Calculated properties

Formula, Space group, Case, Theory, Result
2H-MoTe2, -, shear strain of +3% between the [1-100] and [0001] directions, r²SCAN+rVV10, softest optical mode frequency at q = 0 (negative if unstable) 21.30 cm⁻¹
Li2Ga, Cmcm, -, LDA, softest optical mode frequency at q = 0 (negative if unstable) 74.30 cm⁻¹
SnCd4Se5, I-4, +3% biaxial strain in the (001) plane, r²SCAN, softest optical mode frequency at q = 0 (negative if unstable) 35.70 cm⁻¹; mean electronic dielectric constant ε∞ 7.112; orientationally averaged refractive index in the long-wavelength limit 2.667
Mg6Ga2N, Fm-3m, -, LDA, softest optical mode frequency at q = 0 (negative if unstable) 80.74 cm⁻¹